Q: What does r²SCAN+rVV10 shifted to the HSE06 gap give for LiBrF6 (C2/m)?
A: The long-wavelength limit of the optical refractive index n∞ is 1.80, the clamped-ion dielectric permittivity ε(∞) is 3.24, the n at 589 nm is 1.85, the birefringence Δn at long wavelengths is 0.056, the optical birefringence at 589 nm is 0.059 and the Abbe value is 21.

Task: estimate the r²SCAN+rVV10 shifted to the HSE06 gap result for monoclinic BaAuSbSe3 (P21/m, no. 11).
Answer: long-wavelength limit of the optical refractive index n∞ 3.25, clamped-ion dielectric permittivity ε(∞) 10.6, n at 589 nm 3.85, birefringence Δn at long wavelengths 0.194, optical birefringence at 589 nm 0.177 and threshold energy for direct absorption of 1 per micrometer 1.14 eV